Computed values

Nb3Mo2Ru (Cmmm, No. 65) was studied in DFT (r2SCAN), where its shear modulus G equals 92 GPa and its Young modulus equals 244 GPa.
Within DFT (r2SCAN), ordered CuAlTe0.5S1.5 (C2, No. 5) is found to have a volume per atom of 20 Å3/atom.
Within perturbation theory (r2SCAN), Mg5Te4S (I-4m2) is found to have an ε_inf specified in the AMSET settings of 4.8.
Within Boltzmann equation in the hybrid HSE06, AgCuHgSiS4 (I-4, No. 82) (temperature: 300) is found to have an average lattice thermal conductivity at room temperature from the Boltzmann transport equation (HSE06) of 1.11 W/(m K), a lowest directional lattice thermal conductivity at room temperature from the Boltzmann transport equation with HSE06 of 0.79 W/(m K), a ratio of maximum to minimum directional lattice thermal conductivity at room temperature from the Boltzmann transport equation with HSE06 of 1.60, an avg. phonon linewidth/frequency (300 K, BTE, HSE06) of 5.20 % and a relative weight of the Wigner coherence term in κ_lat at room temperature (BTE with the HSE06 hybrid functional) of 12.00 %.
Within hybrid DFT (HSE06), Zn2Sn2Sb3P (C2) is found to have a calculated band-gap energy of 0.6 eV.
Within r2SCAN, with independent particles, ordered PrTe0.75Se0.25 (Pm-3m, No. 221) is found to have a k_film(365 nm) of 0.63 and a film n at 365 nm of 2.53.
Ta3Te2 (I4/mmm, No. 139) was studied in the Boltzmann equation for a metal (on r2SCAN's electron-phonon coupling, with PBEsol's spin-orbit correction), where its electron mean free path λ at room temperature (r2SCAN, with any SOC correction) equals 4.4 nm, its resistivity due to electron-phonon scattering at room temperature equals 44.39 micro-ohm cm, its electrical resistivity of a square nanowire 8 nm wide at room temperature (r2SCAN, with any SOC correction) equals 39.4 micro-ohm cm, its electron Drude lifetime τD at room temperature from r2SCAN, with spin–orbit correction if any equals 7.2 fs, its r2SCAN electrical resistivity anisotropy ratio (max/min, including any SOC correction) equals 10.47 and its ρph(300 K) along the best-conducting direction (r2SCAN, SOC-corrected where applicable) equals 31.01 micro-ohm cm.
Within r2SCAN+rVV10, BiThTe (P4/nmm, No. 129) is found to have an unscreened plasma frequency along a of 5.22 eV, a b-axis plasma energy ħω_p of 5.22 eV, an ωp,c of 1.29 eV and a free-carrier plasma frequency along the direction where it is highest of 5.22 eV.
Within hybrid DFT (HSE06), zircon-type HoCrO4 (remark: 4f levels left out) is found to have a calculated Eg^dir of 2.34 eV.
Within DFT (r2SCAN), rhombohedral BaCN2 is found to have a ΔHf of -0.9 eV per atom. When BaCN2 (phase not stated) is measured, the formation enthalpy is -266.9 kJ/mol, or -0.6916 eV/atom.
Within DFT (r2SCAN), CaBi2Ta2O9 (Cmc2_1, No. 36) is found to have a ΔHf of -2.6 eV per atom.
Within r2SCAN+rVV10, CsBeBr3 (R3m, No. 160) is found to have a magnetic moment of 0.0 Bohr magnetons per atom.